Simulation summary

rhombohedral Al2 Ba1 O6 Zr1 (R32, #155); PBEsol (remark: doubtful); effective mass of electrons: 1.09 m_e
SnSi3C4 (Cm); r2SCAN; effective mass of electrons: 0.36 m_e
trigonal C2 I1 Sc3 (P-3m1, #164), on the lattice of Y3C2I; PW91; effective mass of electrons: 0.76 m_e
tetragonal Ba1 Hf2 O6 Sr1 (P4/mmm, #123), +2% uniaxial strain along [001]; PBE; effective mass of electrons: 0.47 m_e
orthorhombic Cs2 I2 Ni3 P2 (Fmm2, #42), +0.5% biaxial strain in the (100) plane; PBEsol; effective mass of electrons: 0.77 m_e
cubic C7 Ge1 (P-43m, #215); revPBE; effective mass of electrons: 0.42 m_e
In6 S1 Se5, ultrathin sheet, +2% uniaxial strain along a shortest lattice vector, other dimensions held; r2SCAN+D3(BJ); effective mass of electrons: 0.20 m_e
In3GaTeSe3 (Pm), -2.25% biaxial strain in the (001) plane; PBEsol+D3; effective mass of electrons: 0.11 m_e
tetragonal Ge1 O8 Si1 Zn4 (I-4, #82), +3.6% shear strain between [001] and [100]; LDA; effective mass of electrons: 0.30 m_e
YIn4N5 (I4/m); mBJ; effective mass of electrons: 0.17 m_e
HfSnSi2O8 (Pm); AM05; effective mass of electrons: 0.46 m_e
trigonal I1 Mg2 P1 (P3m1, #156); PBE+D3+SOC; effective mass of electrons: 0.34 m_e
tetragonal La1 Mg1 O4 Sc1 (I4mm, #107); PBEsol; effective mass of electrons: 0.63 m_e
InBNP (R3m); r2SCAN; effective mass of electrons: 0.16 m_e
trigonal Ge2 Sb1 Sc1 Te5 (P3m1, #156); PBEsol (remark: doubtful); effective mass of electrons: 0.25 m_e
Cs2SnI6 double perovskite, -2.25% uniaxial strain along [111], other dimensions held; TPSS; effective mass of electrons: 0.25 m_e
orthorhombic Al1 B5 N6 (Amm2, #38); rev-vdW-DF2; effective mass of electrons: 0.64 m_e
trigonal In1 N2 Y1 (P3m1, #156); PBEsol (remark: doubtful); effective mass of electrons: 0.18 m_e
monoclinic In2Ge2O7, +3.6% biaxial strain in the (010) plane, other dimensions held; PBE; effective mass of electrons: 0.19 m_e
triclinic Cd1 Ge1 O7 Si1 Sn1 (P1, #1); PBEsol; effective mass of electrons: 0.30 m_e
2H-WSe2, +1.5% biaxial strain in the (0001) plane, other dimensions held; LDA; effective mass of electrons: 0.50 m_e
GeSiO4 (P2), on the lattice of SnSiO4; PBE; effective mass of electrons: 0.52 m_e
trigonal Al4 S1 Se3 (P3m1, #156); r2SCAN+D4; effective mass of electrons: 0.74 m_e
tetragonal Al1 Ba1 La1 O4 (I4mm, #107); PBEsol; effective mass of electrons: 0.60 m_e
Cd1 O4 Sn3, ultrathin sheet; LDA; effective mass of electrons: 2.40 m_e
Ga3Al2N5 (R3m); r2SCAN+D4; effective mass of electrons: 0.24 m_e
cubic F3 Mn1 Tl1 (Pm-3m, #221), +1.5% uniaxial strain along [001]; LDA (remark: doubtful); effective mass of electrons: 0.47 m_e
trigonal Al1 N3 Sc1 Y1 (P3m1, #156); PBE; effective mass of electrons: 0.29 m_e
2H-WSSe (P63mc, #186), -2% biaxial strain in the (0001) plane; PBE+D3(BJ); effective mass of electrons: 0.42 m_e
trigonal C8 Si7 Sn1 (P3m1, #156); GFN1-xTB (tight binding); effective mass of electrons: 0.85 m_e
Ag2CeAs2 (P-3m1); PW91 (remark: doubtful); effective mass of electrons: 6.48 m_e
rhombohedral Al2 Mg1 O6 Zr1 (R32, #155); PBEsol; effective mass of electrons: 0.64 m_e